- Pt₂Au₃ (R-3m, #166), +2% biaxial strain in the (0001) plane: MACE-MPA-0 (machine-learned potential) cell volume per atom 17.2 A^3/atom
- TaCu (Cmcm, #63): WC electronic density of states near the Fermi level (within about 0.2 eV) 0.686 states/eV per atom, average electron speed at the Fermi level 4.035 10⁵ m/s
- GaAlAs2 (P21/m): r2SCAN softest optical mode frequency at q = 0 (negative if unstable) 54.44 cm⁻¹, mean κ_lat (T = 300 K) 32.36 W/m·K, orientation-averaged phonon thermal conductivity at 300 K for isotopically pure material 32.87 W/m·K [experimental value: Al0.5Ga0.5As (alloy, F-43m): thermal conductivity = 11 W/(m K) (alloy)]
- Y₂InGe (Amm2, #38): HSE06 calculated E_g 0.00 eV
- BeCd₃Te₄ (P3m1, #156): PBEsol (remark: without LO-TO splitting) top zone-centre optical mode 451 cm⁻¹
- β-tellurium(VI) oxide, +1.6% biaxial strain in the (10-10) plane, other dimensions held: r2SCAN ε_s 13.2
- MgSnO3 (P21/m), -0.8% uniaxial strain along [010]: r2SCAN E_strained − E_unstrained 0.588 meV atom⁻¹, tension-positive uniaxial stress -1.809 GPa
- trigonal barium silicide (P-3m1, #164), -1.2% uniaxial strain along [0001]: PBEsol calculated E_g 0.00 eV [experimental value: unstrained BaSi2 (Pnma): band gap = 1.3 eV]